{"compound": "amorphous Al2O3 surface with OH at an areal density of 7.2 nm⁻²", "system": "C atom (bonded to O and 2 C; one of 2 alike) of intact adsorbed 2,2,6,6-tetramethyl-3,5-heptanedione (enol), adsorbate coverage of 0.45 per nm²", "method": "r2SCAN ΔSCF on r2SCAN+rVV10 geometries", "remark": "not checked against measurements; one small patch, and a learned potential made the glass; the surface is metastable, as it has a lower form", "initial-state part of the C 1s shift (relative to C bonded to O and 2 C in gaseous Hthd, a mean over 2 such atoms) [eV]": 1.27}
{"compound": "TiN(100) (clean surface)", "system": "C atom (in C5H9O2; bonded to 3 H and C; one of 3 alike) of reacted tBuCOOH (split into C5H9O2 (on Ti) and H (on Ti)), adsorbate coverage of 0.86 per nm²", "method": "r2SCAN ΔSCF on r2SCAN+rVV10 geometries", "remark": "not checked against measurements; other products may be lower", "initial-state part of the C 1s shift (relative to C bonded to 3 H and C in gaseous tBuCOOH, a mean over 3 such atoms, after adding the adsorbate-free surface's work function) [eV]": -0.85}
{"compound": "4H-SiC with a nitrided SiO2 dielectric on its polar faces", "system": "C atom (bonded to 1 H at 1.10 Å and 3 Si at 1.90 to 2.15 Å; 2.2 Å from the defect's centre; 0.9 Å into the amorphous SiO2 from the interface at the Si face (0001) of 4H-SiC) at an O vacancy (charge +1; spin moment 1 μB; 2.0 Å into the amorphous SiO2 from the interface at the Si face (0001) of 4H-SiC) in a stack", "method": "PBEsol ΔSCF on HSE06 geometries", "remark": "atoms' shifts narrowly missed their lab check; one small model of the interface; atoms move off their sites; the carrier is trapped on other atoms nearby", "initial-state term of ΔEB(C 1s) relative to the same atom in the defect-free model [eV]": 0.23, "ΔEB^final(C 1s), screening term only, vs. the same atom without the defect [eV]": 0.11}
{"compound": "silanol-terminated SiO2 (α-cristobalite, (101) face) with 4.9 single ≡Si–OH sites per nm²", "system": "C atom (in C6H18ClGaSbSi2; bonded to 3 H and Si; one of 6 alike) of the adsorbed product of the step O-GaCl2* + Sb(SiMe3)3 → O-GaCl(Sb(SiMe3)2)* + SiMe3Cl (earlier: GaCl3 monomer binds at O-H and loses Cl as HCl), adsorbate coverage of 0.61 per nm²", "method": "r2SCAN ΔSCF on r2SCAN+rVV10 geometries", "remark": "not checked against measurements; the product may have lower forms", "initial-state part of the C 1s shift (relative to C bonded to 3 H and Si in gaseous Sb(SiMe3)3) [eV]": 0.50}
{"compound": "In0.5Ga0.5As(110) (clean surface)", "system": "C atom (bonded to 3 H and O) of intact adsorbed MeOH, adsorbate coverage of 0.69 per nm²", "method": "r2SCAN ΔSCF on r2SCAN+rVV10 geometries", "remark": "not checked against measurements; the alloy is an ordered stand-in", "initial-state part of the C 1s shift (relative to C bonded to 3 H and O in gaseous MeOH) [eV]": 1.19}
{"compound": "clean monoclinic HfO2(001) surface", "system": "C atom (in C4F4; bonded to 2 C, and to Hf of the surface) of reacted hexafluorobutadiene (split into C4F4 (on Hf and O) and 2 × F (on Hf)), adsorbate coverage of 0.95 per nm²", "method": "r2SCAN ΔSCF on r2SCAN+rVV10 geometries", "remark": "not checked against measurements; the surface is metastable, as it has a lower form; other products may be lower", "initial-state part of the C 1s shift (relative to C bonded to 2 C and F in gaseous C4F6) [eV]": -1.93}
{"compound": "bare Ge(100) in the p(2×2) buckled-dimer reconstruction", "system": "C atom (bonded to H and 2 C; one of 4 alike) of intact adsorbed benzotriazole, adsorbate coverage of 0.78 per nm²", "method": "r2SCAN ΔSCF on r2SCAN+rVV10 geometries", "remark": "not checked against measurements", "initial-state part of the C 1s shift (relative to C bonded to H and 2 C in gaseous benzotriazole, a mean over 4 such atoms) [eV]": 1.40}
{"compound": "Ru(0001) slab with H adatoms in threefold fcc sites at full monolayer coverage", "system": "C atom (bonded to 3 H and C; one of 2 alike) of intact adsorbed SiH3(NEt2), adsorbate coverage of 0.99 per nm²", "method": "r2SCAN ΔSCF on r2SCAN+rVV10 geometries", "remark": "not checked against measurements", "initial-state part of the C 1s shift (relative to C bonded to 3 H and C in gaseous SiH3(NEt2), after adding the adsorbate-free surface's work function) [eV]": 0.96}